At the r²SCAN+rVV10 with HSE06 band edges level, the MgBr2(0001)/Ge(111) heterointerface shows a VBO (film relative to the substrate) of -3.42 eV and a CBO (film relative to the substrate) of 1.37 eV. At the r²SCAN level, Ta2SiC (P63/mmc, hexagonal) (remark: the crystal is unstable) shows an energy liberated by reaction with solid Al of 0.74 eV per Al atom. At the r²SCAN+rVV10 with HSE06 band edges level, the V2MoO8(010)/hexagonal MoS2(0001) heterointerface shows a VBO (film relative to the substrate) of -1.93 eV and a CBO (film relative to the substrate) of -1.43 eV. At the r²SCAN+rVV10 with HSE06 band edges level, Mo(110)/1L WSi2N4 (remark: this method failed a lab check: a barrier's change between two contacts, against spectra) shows a φ_Bn of 0.304 eV and a φ_Bp of 2.39 eV.